According to r²SCAN, Bi2FeAlO6 (R3) (+3% biaxial strain in the (0001) plane, other dimensions held) (remark: not the ground state; doubtful: two programs disagree under PBEsol) has an electron band mass of 2.54 m_e.
At the r²SCAN level, TiWO₅ (I4mm) (remark: doubtful) shows an electron band mass of 0.41 m_e.
At the PBE+D3 level, InB₂P₃ (R3) shows an electron band mass of 0.37 m_e.
According to GGA-PBE, NaMnO₂ (P1̄) (remark: doubtful) has an electron band mass of 2.28 m_e.
According to GGA-PBEsol, Cs₂NaLaCl₆ (P4/mmm) (at 8 GPa) has an electron band mass of 1.01 m_e.
According to GGA-PBEsol, YSc₂InN₄ (Pmm2) (under biaxial strain of +2% in the (001) plane) has an electron band mass of 0.26 m_e.
According to PW91, KPb₂PCl₂ (P6̄m2) has an electron band mass of 0.57 m_e.
At the GGA-PBE level, beta-Li₃PO₄ (Pmn2₁) (+2.4% [001] uniaxial strain, lateral dimensions fixed) shows an electron band mass of 0.61 m_e.
At the GGA-PBEsol level, InGaScAlO₆ (Cm) (under biaxial strain of -0.75% in the (001) plane) shows an electron band mass of 0.33 m_e.
At the GGA-PBEsol level, ScBa₂TaO₆ (Pmm2) (remark: doubtful) shows an electron band mass of 0.47 m_e.
At the TPSS level, CsHgAs₃O₆ (R3) shows an electron band mass of 1.02 m_e.
At the GGA-PBE level, a freestanding sheet of HfSnSeS₃ (remark: doubtful: the gap is so narrow that the bands may be inverted) shows an electron band mass of 0.34 m_e.
At the r²SCAN level, ordered Mg₀.₃₇₅Cd₀.₃₇₅Zn₀.₂₅O (Pmm2) shows an electron band mass of 0.24 m_e.
According to r2SCAN+rVV10, a sheet of Hf2SSe3 (remark: doubtful) has an electron band mass of 0.39 m_e.
According to PW91, ordered Mg₀.₅Zn₀.₅SiAs₂ (I4̄) has an electron band mass of 0.10 m_e.
At the PBE+D3 level, Sn₃SSe₅ (R3) (under biaxial strain of +0.75% in the (0001) plane) shows an electron band mass of 0.31 m_e.